According to r²SCAN+rVV10, CsCrSe3 (space group P-1) has a Cr–Se nearest-neighbor distance of 2.34 Å and a Cs–Se nearest-neighbor distance of 3.56 Å.
According to r2SCAN meta-GGA, Ag3Bi4O12 (space group Im-3) has an Ag–O nearest-neighbor distance of 2.04 Å and a Bi–O nearest-neighbor distance of 2.23 Å.
At the r2SCAN meta-GGA level, PaPt2Zn (space group R-3m) shows a Pt–Zn nearest-neighbor distance of 2.62 Å and a Pa–Pt nearest-neighbor distance of 2.92 Å.
According to r2SCAN meta-GGA, V4AlC2Sb (space group P-6m2) has a V–C nearest-neighbor distance of 2.04 Å, a V–Al nearest-neighbor distance of 2.75 Å and a V–Sb nearest-neighbor distance of 2.80 Å.
According to r²SCAN+U, NiSn3F9 (space group Cc) has a Ni–F nearest-neighbor distance of 1.98 Å and a Sn–F nearest-neighbor distance of 2.03 Å.
According to r2SCAN meta-GGA, BiMgTaO5 (space group P21/c) has a Ta–O nearest-neighbor distance of 1.81 Å, a Mg–O nearest-neighbor distance of 2.02 Å and a Bi–O nearest-neighbor distance of 2.13 Å.
According to r²SCAN+U, V3O4F2 (space group Pc) has a V–O nearest-neighbor distance of 1.76 Å and a V–F nearest-neighbor distance of 2.06 Å.
According to r2SCAN meta-GGA, Y8Al (space group I4/mmm) has an Y–Y nearest-neighbor distance of 3.41 Å and an Y–Al nearest-neighbor distance of 3.42 Å.
At the r2SCAN meta-GGA level, SrMgIn11 (space group C2/m) shows an In–In nearest-neighbor distance of 3.00 Å, a Mg–In nearest-neighbor distance of 3.00 Å and a Sr–In nearest-neighbor distance of 3.79 Å.
At the r2SCAN meta-GGA level, Ag2Mg3Cl8 (space group C2/m) shows a Mg–Cl nearest-neighbor distance of 2.46 Å and an Ag–Cl nearest-neighbor distance of 2.58 Å.
According to r2SCAN meta-GGA, Sc2HfS5 (space group Cmcm) has a Hf–S nearest-neighbor distance of 2.45 Å and a Sc–S nearest-neighbor distance of 2.48 Å.
At the r2SCAN meta-GGA level, RhPdB (space group C2/m) shows a B–B nearest-neighbor distance of 1.91 Å, a Pd–B nearest-neighbor distance of 2.12 Å and a Rh–B nearest-neighbor distance of 2.17 Å.
At the r2SCAN meta-GGA level, Y3Sc2 (space group C2/c) shows an Y–Sc nearest-neighbor distance of 3.42 Å.
At the r2SCAN meta-GGA level, YRhP (space group I41md) shows a Rh–P nearest-neighbor distance of 2.32 Å and an Y–P nearest-neighbor distance of 3.00 Å.
At the r²SCAN+rVV10 level, Ag3SbTe3 (space group R3c) shows an Ag–Te nearest-neighbor distance of 2.80 Å and a Sb–Te nearest-neighbor distance of 2.84 Å.
According to r2SCAN meta-GGA, ZrCoB4 (space group Pbam) has a B–B nearest-neighbor distance of 1.68 Å, a Co–B nearest-neighbor distance of 2.14 Å and a Zr–B nearest-neighbor distance of 2.49 Å.
According to r2SCAN meta-GGA, Rb2Th(AsO4)2 (space group P21/c) has an As–O nearest-neighbor distance of 1.68 Å, a Th–O nearest-neighbor distance of 2.37 Å and a Rb–O nearest-neighbor distance of 2.76 Å.
At the r2SCAN meta-GGA level, Pd5Sb2Se2 (space group C2/m) shows a Pd–Se nearest-neighbor distance of 2.54 Å and a Pd–Sb nearest-neighbor distance of 2.70 Å.
At the r²SCAN+U+rVV10 level, Pb3MnBr6Cl2 (space group C2/m) shows a Mn–Br nearest-neighbor distance of 2.70 Å and a Pb–Cl nearest-neighbor distance of 2.88 Å.
At the r2SCAN meta-GGA level, Zn3SnF8 (space group Cm) shows a Zn–F nearest-neighbor distance of 1.86 Å and a Sn–F nearest-neighbor distance of 2.03 Å.
According to r2SCAN meta-GGA, Bi3MnS6 (space group P21/m) has a Mn–S nearest-neighbor distance of 2.31 Å and a Bi–S nearest-neighbor distance of 2.55 Å.
At the r²SCAN+rVV10 level, C18H20N2NiO4 (space group P-1) shows a H–O nearest-neighbor distance of 1.00 Å, a H–C nearest-neighbor distance of 1.08 Å, a N–C nearest-neighbor distance of 1.30 Å, a C–O nearest-neighbor distance of 1.32 Å, a C–C nearest-neighbor distance of 1.38 Å and a Ni–O nearest-neighbor distance of 1.82 Å.
According to r²SCAN+rVV10, Tl2Au2ThTe4 (space group C2/m) has an Au–Te nearest-neighbor distance of 2.74 Å, a Th–Te nearest-neighbor distance of 3.14 Å and a Tl–Te nearest-neighbor distance of 3.35 Å.
At the r2SCAN meta-GGA level, Ca3Pd4P4 (space group Immm) shows a P–P nearest-neighbor distance of 2.26 Å, a Pd–P nearest-neighbor distance of 2.34 Å, a Ca–Pd nearest-neighbor distance of 3.06 Å and a Ca–P nearest-neighbor distance of 3.09 Å.
At the r2SCAN meta-GGA level, Np5Ge4 (space group P63/mcm) shows a Np–Ge nearest-neighbor distance of 2.95 Å and a Np–Np nearest-neighbor distance of 3.01 Å.
According to r²SCAN+U, FePdIrO6 (space group P-31c) has an Ir–O nearest-neighbor distance of 1.94 Å, a Fe–O nearest-neighbor distance of 1.96 Å and a Pd–O nearest-neighbor distance of 2.06 Å.
According to r2SCAN meta-GGA, Ba4Cu2Si21 (space group Ama2) has a Si–Si nearest-neighbor distance of 2.33 Å, a Cu–Si nearest-neighbor distance of 2.34 Å and a Ba–Si nearest-neighbor distance of 3.28 Å.
At the r2SCAN meta-GGA level, Y3Zr3NbN8 (space group R-3m) shows a Nb–N nearest-neighbor distance of 2.14 Å, a Zr–N nearest-neighbor distance of 2.27 Å and an Y–N nearest-neighbor distance of 2.39 Å.
According to r2SCAN meta-GGA, LaVAs3 (space group Pbcm) has a V–As nearest-neighbor distance of 2.51 Å, an As–As nearest-neighbor distance of 2.84 Å and a La–As nearest-neighbor distance of 3.14 Å.
At the r²SCAN+rVV10 level, CsK2VSe4 (space group I-42m) shows a V–Se nearest-neighbor distance of 2.28 Å, a K–Se nearest-neighbor distance of 3.16 Å and a Cs–Se nearest-neighbor distance of 3.70 Å.
According to r2SCAN meta-GGA, MnPd7Sb2 (space group I4/mmm) has a Pd–Sb nearest-neighbor distance of 2.64 Å, a Mn–Pd nearest-neighbor distance of 2.77 Å and a Pd–Pd nearest-neighbor distance of 2.77 Å.
According to r2SCAN meta-GGA, KLiHfO3 (space group Cmcm) has a Li–O nearest-neighbor distance of 1.85 Å, a Hf–O nearest-neighbor distance of 2.11 Å and a K–O nearest-neighbor distance of 2.80 Å.